Calculated properties

crystal  space group  functional  1D u_rms(B) at 298 K [Å]  1D u_rms(Te) at 298 K [Å]
BTe  R-3m, rhombohedral  r2SCAN+rVV10  0.089  0.081